DFT results

Within N12, tetragonal Rh$_{4}$Sc$_{5}$Sn (space group P4/mmm) is found to have a density of states within about 0.2 eV of the Fermi level of 0.409 states/eV per atom.
The (11-20) surface of Mg2Zn3SSe4 (space group R3m) (6.0 Å film) was studied in DFT-HSE06, where its calculated band gap equals 3.27 eV.
Within optB88-vdW, a neutral Zr vacancy ($\mathrm{V_{Zr}}$) (15-fold site) in orthorhombic InNZr$_{3}$ (space group Cmcm) (30-atom supercell) is found to have a density of states within about 0.4 eV of the Fermi level of 0.677 states/eV per atom.
Within SCAN+rVV10, a (0001) slab of rhombohedral Ni$_{3}$Ta (space group R$\bar{3}$m) (6.4 Å thick film) (remark: doubtful: it includes the strain energy of another functional's geometry) is found to have a surface energy of 2.67 J/m2.